Simulation summary

PBEsol on HSE06 geometries run on diamond cubic Si, C on a lattice site next to Pt on a lattice site, charge -1, spin 1/2, about Cs symmetry, nucleus: C with 3 Si at 1.93 Å and 1 Pt at 2.19 Å, part of the defect, 2.19 Å from the atom with the most spin finished: isotropic ¹³C hyperfine coupling constant = -2.62 MHz, dipolar ¹³C hyperfine coupling constant T (A∥ = a_iso + 2T) = 1.40 MHz, Voronoi atomic spin population ρ = 0.018 electrons
r²SCAN+rVV10 run on α-cristobalite SiO2(101) with 4.9 single silanols per nm², band of the O-H stretch of OH bonded to Hf and Si (one mode per cell) at the reacting site before the step Hf-O-H* + SiCl4 → Hf-O-SiCl3* + HCl (earlier: HfCl4 binds at O-H and loses Cl as HCl, then H2O replaces the grafted group's Cl with OH, releasing HCl (three times)), 1.6 nm² cell finished: mean bond distance of the stretching bonds = 0.969 Å, Cartesian harmonic force constant k coupling the two atoms along their bond = 46.2 eV/Å²
scalar-relativistic r²SCAN run on an isolated pair of neutral Mo and Sb atoms, lowest electronic state found, classical scattering by the repulsive part of the potential, Mo striking Sb at rest, by laboratory energy (remark: not checked against measurements) finished: stopping cross section due to elastic nuclear collisions at 179 eV = 484 eV Å², stopping cross section due to elastic nuclear collisions at 536 eV = 906 eV Å², stopping cross section due to elastic nuclear collisions at 1788 eV = 1660 eV Å², stopping cross section due to elastic nuclear collisions at 5364 eV = 2720 eV Å²
rev-vdW-DF2 on r²SCAN+rVV10 geometries run on one Pd adatom on free-standing monolayer 1H-MoS2 with one Mo replaced by Re (remark: the same calculation in r2SCAN+rVV10 missed its lab check) finished: Eb at the lowest-energy site, relative to the free atom (positive = bound) = 2.36 eV, saddle-point energy for permeation relative to the free atom = 2.27 eV, energy of the most strongly bound site measured from the adatom state on the pristine sheet = -0.02 eV, ΔETS for passing through the sheet (ref. adatom on pristine sheet) = 4.62 eV
LAK on r²SCAN geometries run on amorphous In-Ga-Zn oxide (In:Ga:Zn = 1:3:2), In atom (bonded to 5 O; to 6 O without the defect; 2.38 Å from the defect) at an O vacancy (charge +2; the missing O was bonded to 2 In and 1 Ga; nearest metals Ga at 2.0 Å, Ga at 2.4 Å, In at 2.4 Å, In at 3.0 Å and Ga at 3.0 Å) (remark: such values missed their lab check, which had only other elements; a learned potential made the glass; includes a lasting rearrangement of the glass) finished: ¹¹⁵In quadrupolar coupling constant C_Q = -129 MHz
r²SCAN+rVV10 run on rhombohedral Bi2Te3 (R-3m), C on the Te site, Wyckoff 6c, local environment 3 × Bi and 2 × Te, avg. neighbor distance 3.36 Å (remark: this charge state isn't settled) finished: Bader charge of the C atom in charge state +3 = -1.10 e, Bader charge of the C atom in charge state -1 = -1.02 e, Bader charge of the C atom in charge state -2 = -1.21 e
r²SCAN+rVV10 run on wurtzite Al0.75Sc0.25N alloyed with Mg and Hf at 4.17% and 4.17% of the cation sites, respectively, fully relaxed, single Al32Sc12Hf2Mg2N48 SQS finished: effective coordination number of Al = 4.0, mean Al bond length = 1.904 Å, effective coordination number of Hf = 4.0, mean Hf bond length = 2.038 Å, effective coordination number of Sc = 4.0, mean Sc bond length = 2.079 Å
r²SCAN-D4//PBE0-D3(BJ) run on gas-phase reaction cyclo[CH(SiI3)CHCHCHCH] → cyclo[CHCHCHCHCHI] + SiI2 (remark: not checked against measurements) finished: reaction enthalpy at 298 K = 282.6 kJ/mol
RPBE//r²SCAN+rVV10 run on (100) HfF4 with one additional HfF4 unit, reaction Hf* + 4 F* + 2 PMe3(g) → HfF4(PMe3)2(g) at the added Hf atom (originally bonded to 6 F), 1.52 nm² slab cell (remark: not checked against measurements) finished: total reaction energy per atom removed = -0.88 eV
r²SCAN-D4//ωB97X-D3(BJ) run on gas-phase conversion of SiH(CH3)3 to CH3SiH(CH3)SiH3 via silylation by SiH4 with release of CH4 (remark: not checked against measurements) finished: 298 K activation enthalpy for the singlet channel measured from the separated-reactant asymptote = 292.5 kJ/mol
r²SCAN+rVV10 run on gadolinium- and titanium-doped Pca2_1 ZrO2 with the two dopants on 12.5% and 6.25% of the cation sites respectively and 3.12% of the O sites vacant for charge compensation, fully relaxed, single Zr26Gd4Ti2O62 SQS (remark: the polar phase is strongly distorted) finished: mass density = 6.181 g cm⁻³, effective polar vibrational mode frequency = 283 1/cm
DFT-LDA run on ZrO2 (tetragonal, P42/nmc) with [Al] = 12.5% of cation sites, compensating [V_O] = 3.12% of O sites and the dopants filling consecutive cation planes normal to the FE-phase b axis one by one, Zr28Al4O62 supercell, zero stress (remark: the same calculation in r2SCAN+rVV10 missed its lab check) finished: ⟨ε^S⟩, static relative permittivity = 31.4, smallest eigenvalue of the static εr tensor at zero strain change = 23.5, intermediate principal value of the clamped static dielectric tensor = 35.1, largest principal static dielectric constant at fixed strain = 35.7
r²SCAN on r²SCAN+rVV10 geometries run on non-crystalline Al3O3N, reaction Al-N + H2O → Al-OH + H-N of one molecule with one Al-N bond, attack at Al with 2 O and 2 N nearest neighbors, breaking a typical 1.82 Å bond to N, which has 4 Al neighbors and bond angles of 106°, 115° and 127° with that bond (remark: barely checked against measurements; a learned potential made the glass; other bonds change too; probably about 0.2 eV too low, to judge by coupled cluster on molecules; the search is unsure in glasses with a metal; the attacked bond doesn't fully break) finished: ΔE‡ (relative to the separated gas molecule and glass) = 2.05 eV
r2SCAN meta-GGA run on corundum (Al2O3), C on the Al site next to a H interstitial, charge +2, atom: O with 1 C at 1.29 Å and 2 Al at 1.98 to 1.99 Å, 1.3 Å from the defect finished: ground-state Bader charge of O = -1.37 e, defect-induced change in the Bader charge on oxygen = 0.30 e
r2SCAN meta-GGA run on single hydrogen atom at an oxygen vacancy site in amorphous In-Ga-Zn oxide, cation ratio In:Ga:Zn = 2:1:2, averaged across sites (remark: a learned potential made the glass; not checked against measurements; the RPA puts such levels lower in energy; leaves out sites that trap nothing, so probably too deep for the whole film; some of its traps are shallow in r2SCAN, and may ionise in a larger cell) finished: charge-state transition level (+/−) under the CBM = -1.01 eV, +1/-1 defect level depth below the conduction band edge (positive = below EC), after any hop to a lower-energy site in each charge state = -1.12 eV
HSE06 hybrid DFT run on baddeleyite-type HfO2, Re on the Hf site, total magnetic moment 0 μB for q = +3 and 1 μB for q = +2 (remark: such energies were too low in their lab check) finished: vertical emission energy for radiative electron capture at charge state +3 = 3.57 eV, vertical photoionization energy for electron emission from charge state +2 = 5.36 eV